Simulation summary

| Crystal | Space group | Functional | Result |
|---|---|---|---|
| LaSc2MgPt2 | P-3m1 | r2SCAN | minimum scandium–platinum bond distance d_min 2.66 Å; minimum scandium–magnesium bond distance d_min 2.95 Å; minimum lanthanum–platinum bond distance d_min 3.30 Å |
| LuCoGe | Pnma, No. 62 | r2SCAN | Bader partial charge averaged over Lu sites 1.57 e; Bader partial charge averaged over Co sites -0.56 e; Bader partial charge averaged over Ge sites -1.01 e |
| Tl3Ce2YSe6 | C2/m, No. 12 | r2SCAN+rVV10 | pressure coefficient of the band gap dE_g/dP -20.4 meV/GPa; calculated volumetric deformation potential of the energy gap 0.87 eV; calculated rate of change of the minimum vertical gap with the natural logarithm of volume 0.89 eV; B 42.8 GPa |
| Hf2FePd | P4/mmm | r2SCAN | 5d-projected local density of states at the Fermi level per eV per hafnium atom 0.56; 3d-projected local density of states at the Fermi level per eV per iron atom 0.42; 4d-projected local density of states at the Fermi level per eV per palladium atom 0.18 |
| MnC6N2H4Br2 | P2_1, No. 4 | r2SCAN+rVV10 | mean Bader atomic volume of manganese 11.3 Å^3; mean Bader atomic volume of carbon 10.6 Å^3; mean Bader atomic volume of nitrogen 17.2 Å^3; mean Bader atomic volume of hydrogen 5.9 Å^3; mean Bader atomic volume of bromine 37.6 Å^3 |
| YCo4Ge6 | I-42m, No. 121 | r2SCAN | avg. Im ε_inter for λ from 800 to 2500 nm 14 |
| BaCa2MgTe4 | Cmcm | r2SCAN+rVV10 | elastic constant C44 4.0 GPa; elastic constant C55 21.0 GPa; elastic constant C66 28.7 GPa |
| C20H14CuO10 | P-1, No. 2 | HSE06 | calculated E_g 3.38 eV |
| Li3V2(HPO4)2(PO4)2 | P1, No. 1 | r2SCAN+U | formation enthalpy -2.40 eV/atom |
| CaCrSiO5 | C2/c | r2SCAN+U | pressure coefficient of the band gap dE_g/dP -0.1 meV/GPa; calculated volumetric deformation potential of the energy gap 0.01 eV; calculated rate of change of the minimum vertical gap with the natural logarithm of volume 0.08 eV; volume scaling exponent of the magnetic moment 0.50; B 141 GPa |
| Sc2IrZn | P4/mmm, No. 123 | r2SCAN | ε_1 at 633 nm 1.9; imaginary part of the dielectric constant at a wavelength of 633 nm 14 |
| La8NiCu2 | C2/m, No. 12 | r2SCAN | volume 29.2 Å³/atom |
| uranium rhodium germanium | Pnma, No. 62 | r2SCAN | D(E_F) 0.73 per eV per atom |
| Ba2AlRuO6 | R-3m, No. 166 | r2SCAN | formation enthalpy -2.56 eV/atom |
| Li2Te2O5 | P21/c | r2SCAN+rVV10 | m_h* (DOS) 8.0 m₀; effective valence band density of states (300 K) 5.6e+20 cm⁻³; VB1–VB2 splitting 0.00 eV |
| Na2Ba6Cr2Ru2O17 | P63/mmc | r2SCAN | incompressibility 80 GPa |